LaBiO₂Te (I4mm, No. 107)
functional: LDA (VWN)
hole mass (harmonic mean over directions): 0.547 m_e

Au₂InGaTe₄ (I-42m, No. 121)
functional: HISS
remark: doubtful: the gap is so narrow that the bands may be inverted
hole mass (harmonic mean over directions): 0.068 m_e

Cu₂HgBrCl₂I (P1, No. 1)
functional: DFT-PBEsol
hole mass (harmonic mean over directions): 0.672 m_e
shear modulus (Hill average): 7.81 GPa
Young's modulus (Hill average): 20.79 GPa
highest zone-centre vibration of the computed cell: 245.4 cm⁻¹
energy of mixing from Cu2HgBr3I and Cu2HgCl3I in the P1 structure: -0.190 meV/atom
Poisson's ratio (Hill average): 0.330

Al₇As₆Sb (R3m, No. 160)
functional: DFT-r2SCAN
hole mass (harmonic mean over directions): 0.303 m_e

BeCdHgSe₃ (P3m1, No. 156)
functional: DFT-PBEsol
remark: doubtful: the gap is so narrow that the bands may be inverted
hole mass (harmonic mean over directions): 0.106 m_e

CaZrHf₂O₇ (C2, No. 5)
functional: DFT-HSE06
remark: doubtful
hole mass (harmonic mean over directions): 2.279 m_e

YAg₂GaS₄ (I-4, No. 82)
functional: DFT-PBEsol
remark: doubtful
hole mass (harmonic mean over directions): 1.810 m_e

CuMn₂InTe₄ (I-42m, No. 121)
functional: r2SCAN+rVV10
hole mass (harmonic mean over directions): 0.539 m_e
largest spin moment on one atom: 4.408 μB

K₂MgZnF₆ (Fm-3m, No. 225)
functional: DFT-PBEsol
remark: doubtful
hole mass (harmonic mean over directions): 4.604 m_e

Ba₂AgO₂I (R-3m, No. 166)
functional: optPBE-vdW
remark: doubtful
hole mass (harmonic mean over directions): 2.860 m_e

AgBiF₄ (P4/mmm, No. 123)
functional: DFT (LDA)
remark: doubtful
hole mass (harmonic mean over directions): 4.025 m_e

RbKAuSb (Ama2, No. 40)
functional: DFT (LDA)
hole mass (harmonic mean over directions): 1.059 m_e

Rb₃Ag₂AuCl₆ (C2/m, No. 12)
functional: DFT-r2SCAN
remark: doubtful
hole mass (harmonic mean over directions): 3.681 m_e

RbK₃Zn₂Se₄ (Cm, No. 8)
functional: DFT-r2SCAN
hole mass (harmonic mean over directions): 1.736 m_e
highest zone-centre vibration of the computed cell: 221.3 cm⁻¹
energy of mixing from K2ZnSe2 and Rb2ZnSe2 in the Ibam structure: 3.117 meV/atom

Rb₂NbSeBr₃Cl₂ (Fmm2, No. 42)
functional: r2SCAN+D3(BJ)-ATM
remark: doubtful
hole mass (harmonic mean over directions): 1.190 m_e

KNaIn₂I₄ (P2/m, No. 10)
functional: DFT-r2SCAN
hole mass (harmonic mean over directions): 0.802 m_e

Sr₅S₄Te (I4/m, No. 87)
functional: DFT-PBEsol
hole mass (harmonic mean over directions): 0.483 m_e
highest zone-centre vibration of the computed cell: 233.4 cm⁻¹

InAl₃As₂Sb₂ (Pm, No. 6)
functional: LMBJ
hole mass (harmonic mean over directions): 0.257 m_e

In3GaTeSe3 (Pm)
functional: EV93
hole mass (harmonic mean over directions): 0.812 m_e

Ba₃NF₃ (P2₁/m, No. 11)
functional: GLLB-SC
remark: doubtful
hole mass (harmonic mean over directions): 3.497 m_e

KNaCdSe₂ (I-4m2, No. 119)
functional: DFT-PBEsol
hole mass (harmonic mean over directions): 0.359 m_e
shear modulus (Hill average): 5.32 GPa
Young's modulus (Hill average): 14.75 GPa
elastic constant C11: 49.84 GPa
elastic constant C12: 10.64 GPa

Ca₃PbF₈ (Pm-3m, No. 221)
functional: rSCAN
hole mass (harmonic mean over directions): 2.277 m_e

ScInPbBr₆ (P312, No. 149)
functional: DFT (LDA)
hole mass (harmonic mean over directions): 1.483 m_e
shear modulus (Hill average): 5.27 GPa
Young's modulus (Hill average): 14.68 GPa
elastic constant C11: 37.15 GPa
elastic constant C12: 28.63 GPa

NaAu₂AlF₆ (R-3, No. 148)
functional: r2SCAN+rVV10
remark: doubtful
hole mass (harmonic mean over directions): 4.559 m_e

Zn₄Se₃Te (R3m, No. 160)
functional: DFT (LDA)
hole mass (harmonic mean over directions): 0.216 m_e
shear modulus (Hill average): 29.66 GPa
Young's modulus (Hill average): 77.41 GPa
elastic constant C11: 112.5 GPa
elastic constant C12: 45.67 GPa

CaPbN₂ (I-42d, No. 122)
functional: DFT-r2SCAN
hole mass (harmonic mean over directions): 1.149 m_e

chalcopyrite ZnSiN₂
functional: LDA+U
hole mass (harmonic mean over directions): 1.208 m_e

SrGe5Te6 (C2/m)
functional: DFT-PBEsol
remark: doubtful
hole mass (harmonic mean over directions): 0.108 m_e

Cd₄ZnSTe₄ (Cm, No. 8)
functional: DFT-PBEsol
hole mass (harmonic mean over directions): 0.147 m_e

Ag₂SrGeCl₆ (R3, No. 146)
functional: DFT-r2SCAN
remark: doubtful
hole mass (harmonic mean over directions): 1.944 m_e

LaNaOS (P4/nmm, No. 129)
functional: optB88-vdW
hole mass (harmonic mean over directions): 0.786 m_e
shear modulus (Hill average): 34.34 GPa
Young's modulus (Hill average): 87.18 GPa
elastic constant C11: 131.8 GPa
elastic constant C12: 34.21 GPa

RbKBr₂F₂ (Cmcm, No. 63)
functional: DFT-r2SCAN
remark: doubtful
hole mass (harmonic mean over directions): 1.953 m_e